DFT results

Calculations on the reaction CuCl* → Cu* + Cl* on Al-terminated θ-CuAl2(001) precovered with 2.7 Al per nm² (1.46 nm² cell) with RPBE//rev-vdW-DF2 (remark: the surface itself rearranges; an adsorbed state may be short-lived; the saddle has no imaginary mode on a rigid slab) yield a forward activation barrier from the adsorbed reactant of 0.01 eV.
With optB88-vdW//rev-vdW-DF2, we obtain for the reaction MeCpH* → (MeCp)* + H* on Rh(211) (MeCpH: 1-methylcyclopentadiene) (remark: the same calculation in rev-vdW-DF2 missed its lab check) a forward activation barrier from the adsorbed reactant of 0.72 eV and a transition-state energy referenced to the vapor-phase reactant of -2.11 eV.
Calculations on the reaction Ru(dmbd)(CO)3* → Ru(CO)3* + dmbd* on Ru(10-15) (dmbd: 2,3-dimethylbutadiene) with RPBE//rev-vdW-DF2 (remark: the path may rise further; it probably has a faster way to split; only an estimate, as no saddle converged) yield a forward activation barrier from the adsorbed reactant of 1.00 eV and a transition-state energy referenced to the vapor-phase reactant of -0.38 eV.
With rev-vdW-DF2, we obtain for the reaction AlH2F* → AlH2* + F* on Mo(110) (remark: this method missed its lab check) a forward activation barrier from the adsorbed reactant of 1.03 eV and a transition-state energy referenced to the vapor-phase reactant of -1.97 eV.